{"compound": "MnRu3Al2", "space_group": "Cmmm", "method": "r²SCAN", "colour CIELAB (L*)": 74, "colour CIELAB (a*)": 5, "colour CIELAB (b*)": -2, "colour CIELAB (C*)": 6}
{"compound": "Nb15Mo", "space_group": "Cmmm", "method": "r²SCAN", "colour CIELAB (L*)": 80, "colour CIELAB (a*)": 1, "colour CIELAB (b*)": -2, "colour CIELAB (C*)": 2}
{"compound": "BaLaSn", "space_group": "I4/mmm", "method": "r²SCAN", "colour CIELAB (L*)": 71, "colour CIELAB (a*)": 0.00, "colour CIELAB (b*)": -2, "colour CIELAB (C*)": 2}
{"compound": "RuRh5Ga6", "space_group": "Immm", "method": "r²SCAN", "colour CIELAB (L*)": 75, "colour CIELAB (a*)": -3, "colour CIELAB (b*)": 3, "colour CIELAB (C*)": 4}
{"compound": "BaCaZn3", "space_group": "Cmcm", "method": "r²SCAN", "colour CIELAB (L*)": 87, "colour CIELAB (a*)": -1, "colour CIELAB (b*)": 8, "colour CIELAB (C*)": 8}
{"compound": "Ru2Ge", "space_group": "Pnma", "method": "r²SCAN", "colour CIELAB (L*)": 83, "colour CIELAB (a*)": -1, "colour CIELAB (b*)": 3, "colour CIELAB (C*)": 3}
{"compound": "ruthenium monoboride", "space_group": "P63/mmc", "method": "r²SCAN", "colour CIELAB (L*)": 73, "colour CIELAB (a*)": -2, "colour CIELAB (b*)": -6, "colour CIELAB (C*)": 6}
{"compound": "ScCu9In2", "space_group": "R-3m", "method": "r²SCAN", "colour CIELAB (L*)": 85, "colour CIELAB (a*)": 2, "colour CIELAB (b*)": 2, "colour CIELAB (C*)": 3}
{"compound": "Sr3Hf2ZrAs6", "space_group": "C2/m", "method": "r²SCAN", "colour CIELAB (L*)": 70, "colour CIELAB (a*)": -1, "colour CIELAB (b*)": 18, "colour CIELAB (C*)": 18}
{"compound": "Cu2PdAl", "space_group": "F-43m", "method": "r²SCAN", "colour CIELAB (L*)": 84, "colour CIELAB (a*)": 7, "colour CIELAB (b*)": 14, "colour CIELAB (C*)": 15}
{"compound": "AgMgTe2", "space_group": "Amm2", "method": "r²SCAN+rVV10", "colour CIELAB (L*)": 56, "colour CIELAB (a*)": 17, "colour CIELAB (b*)": 10, "colour CIELAB (C*)": 20}
{"compound": "Hf2B3", "space_group": "Cmcm", "method": "r²SCAN", "colour CIELAB (L*)": 73, "colour CIELAB (a*)": 0.00, "colour CIELAB (b*)": 0.00, "colour CIELAB (C*)": 0.00}
{"compound": "Ti5Ru4Ir", "space_group": "P4/mmm", "method": "r²SCAN", "colour CIELAB (L*)": 81, "colour CIELAB (a*)": 1, "colour CIELAB (b*)": -3, "colour CIELAB (C*)": 3}
{"compound": "Ca2Pt2In3Ge", "space_group": "Cm", "method": "r²SCAN", "colour CIELAB (L*)": 76, "colour CIELAB (a*)": 3, "colour CIELAB (b*)": 0.00, "colour CIELAB (C*)": 3}
{"compound": "Ag5ZnIn", "space_group": "P4/mmm", "method": "r²SCAN", "colour CIELAB (L*)": 95, "colour CIELAB (a*)": -6, "colour CIELAB (b*)": 14, "colour CIELAB (C*)": 15}
{"compound": "Sc4As2PS", "space_group": "P2/m", "method": "r²SCAN", "colour CIELAB (L*)": 67, "colour CIELAB (a*)": -2, "colour CIELAB (b*)": -1, "colour CIELAB (C*)": 2}
{"compound": "dinickel silicide", "space_group": "P-62m", "method": "r²SCAN", "colour CIELAB (L*)": 77, "colour CIELAB (a*)": 3, "colour CIELAB (b*)": 7, "colour CIELAB (C*)": 7}
{"compound": "Sr2RuGa3", "space_group": "P63/mmc", "method": "r²SCAN", "colour CIELAB (L*)": 78, "colour CIELAB (a*)": 1, "colour CIELAB (b*)": 4, "colour CIELAB (C*)": 4}
{"compound": "MnFe3Al2", "space_group": "Cmmm", "method": "r²SCAN", "colour CIELAB (L*)": 80, "colour CIELAB (a*)": 0.00, "colour CIELAB (b*)": 6, "colour CIELAB (C*)": 6}
{"compound": "L12 LiAl3", "method": "r²SCAN", "colour CIELAB (L*)": 90, "colour CIELAB (a*)": 0.00, "colour CIELAB (b*)": -4, "colour CIELAB (C*)": 4}
{"compound": "Ba2Ir2Ga", "space_group": "C2/c", "method": "r²SCAN", "colour CIELAB (L*)": 75, "colour CIELAB (a*)": -1, "colour CIELAB (b*)": 2, "colour CIELAB (C*)": 2}
{"compound": "Y2Pd2In", "space_group": "C2/c", "method": "r²SCAN", "colour CIELAB (L*)": 79, "colour CIELAB (a*)": 2, "colour CIELAB (b*)": 15, "colour CIELAB (C*)": 15}
{"compound": "CaBi", "space_group": "P4/mmm", "method": "r²SCAN+rVV10", "colour CIELAB (L*)": 83, "colour CIELAB (a*)": 1, "colour CIELAB (b*)": 37, "colour CIELAB (C*)": 37}
{"compound": "MgGa8", "space_group": "I4/mmm", "method": "r²SCAN", "colour CIELAB (L*)": 97, "colour CIELAB (a*)": 0.00, "colour CIELAB (b*)": 0.00, "colour CIELAB (C*)": 0.00}